Simulation summary

- (11-20) trigonal Si$_2$CGe surface (P3m1), slab thickness = 5.2 Å: DFT (r2SCAN) (remark: doubtful: it includes the strain energy of another functional's geometry) surface energy 0.77 J/m²